First-principles data

At the DFT (r2SCAN) level, C1 Co1 Cu1 Y2 [P4/mmm, no. 123] (in the Y2CoPdC lattice) shows an average nearest-neighbor distance of 2.319 angstrom and a mean bond length between the Cu site and its 8 nearest neighbours of 3.058 angstrom.
According to DFT (PBEsol), Ca2 Cu1 In4 Ni1 [Amm2, no. 38] has a bulk modulus B of 63 GPa.
At the DFT (r2SCAN) level, Ag2 Au1 Sn2 [P3m1, no. 156] (pressure: 3 GPa) (remark: doubtful: the cells may differ in a second way, such as a distortion that only some of them made, so their differences needn't come from the stated change) shows an electronic density of states near the Fermi level (within about 0.2 eV) of 0.332 states/eV per atom.
At the DFT (r2SCAN) level, Cd1 Si1 Sr2 [Amm2, no. 38] shows a mass density of 4.112 g/cm3, an average nearest-neighbor distance of 3.051 angstrom, an a-axis lattice constant of 4.549 angstrom, a b-axis lattice constant of 4.724 angstrom, a c-axis lattice parameter of 11.87 angstrom and a mean bond length between the Cd site and its 2 nearest neighbours of 2.727 angstrom.